[r²SCAN] MgPd₃O₇ [No. 2]: calculated VBM–CBM gap = 0.2 eV
[r2SCAN+U] MgBeTi₂V₂O₈ [No. 4]: calculated VBM–CBM gap = 0.7 eV
[SCAN] ScIr₃H [No. 221]: calculated VBM–CBM gap = 0.0 eV
[r2SCAN+U] Ni4Nb2O9 [Pnna]: calculated VBM–CBM gap = 2.9 eV
[HSE06] Be₄GeO₆ [No. 143]: calculated VBM–CBM gap = 6.5 eV
[HSE06] Ti4WO11 [Pmm2]: calculated VBM–CBM gap = 0.7 eV
[r2SCAN+U] Tl₃VO₅ [No. 129]: calculated VBM–CBM gap = 0.4 eV
[HSE06] TaOBr₂ [No. 12]: calculated VBM–CBM gap = 1.8 eV
[HSE06] InAlSe3 [Cm]: calculated VBM–CBM gap = 1.7 eV
[r²SCAN] TiSn₃O₈ [No. 7]: calculated VBM–CBM gap = 2.2 eV
[r²SCAN] Mg₃Pb₂ [No. 167]: calculated VBM–CBM gap = 0.0 eV
[PBEsol] MgTi₂WN₄ [No. 194]: calculated VBM–CBM gap = 0.0 eV
[DD-r2SCANH with spin-orbit coupling] SrPbHg6Ti8O24 [R-3]: calculated VBM–CBM gap = 3.5 eV
[r2SCAN+rVV10] LiPtSbS₃ [No. 19]: calculated VBM–CBM gap = 1.2 eV
[DD-r2SCANH with spin-orbit coupling] Mg₃GeSb₄(BF₄)₄F₁₈ [No. 146]: calculated VBM–CBM gap = 8.8 eV
[r2SCANh] ZnMoO4 [P2/c]: calculated VBM–CBM gap = 3.4 eV [measured: band gap = 3.22 eV (wolframite)]